Simulation summary

The (11-20) surface of CdZnSe2 (space group P3m1) (8.1 Å film) was studied in r²SCAN+D4, where its electron affinity χ equals 3.71 eV.

Within LDA, a neutral scandium-on-yttrium antisite defect in Sc$_2$YN$_3$ (space group Pmmm) (relative to the pure elements, supercell of 24 atoms) (remark: doubtful: it includes the strain energy of another functional's geometry) is found to have a defect formation energy of -0.60 eV.

PdIr (space group R$\bar{3}$m) was studied in LDA, where its calculated energy band gap equals 0.00 eV.

GeSiN$_2$O (space group Cc) was studied in MACE-MPA-0+D3(BJ) (machine-learned potential), where its enthalpy of formation equals -1.25 eV atom⁻¹.

A neutral As vacancy (site 5 of 6) in Zr2As3P (space group Pm) (24-atom cell) was studied in GGA-PBE, where its electronic density of states near the Fermi level (within about 0.4 eV) equals 0.313 states/eV per atom.

Within GGA-PBE, AuGaAl (space group F-43m) is found to have a bulk modulus B of 88 GPa.

Within HSE06@PBE, Ga substituting for Sn in a sheet of SnPS3 (1 in 6) is found to have a calculated largest eigenvalue gap in the neighborhood of the Fermi level of 0.781 eV, a calculated gap between the highest occupied and lowest unoccupied levels of 0.601 eV, a total spin moment per cell of 1 Bohr magnetons and a largest local spin magnetic moment μ$_{spin}$ of 0.220 Bohr magnetons.

Within r²SCAN+rVV10, Bi$_2$Ca (001) (space group Cmcm) (4.5 Å thick film) is found to have a work function φ of 4.01 eV.

The (010) surface of ZrCoH3 (space group Cmcm) (5.1 Å film) was studied in PET-OMat-S (machine-learned potential), where its surface energy σ equals 1.77 J m⁻².

Within LDA, a slab model of the (0001) surface of SnMg$_3$ (≈10 Å thick, Mg → Cd substitution at the outermost Mg sites) is found to have a work function φ of 4.23 eV.

Within r²SCAN+D4, corundum-type lutetium sesquisulfide (0001) (12.0 Å thick film) is found to have an electron affinity χ of 4.93 eV.

Ga$_2$InP$_3$ (010) (space group Imm2) (17.7 Å thick film) was studied in WC (remark: doubtful: it includes the strain energy of another functional's geometry), where its surface energy σ equals 0.82 J m⁻².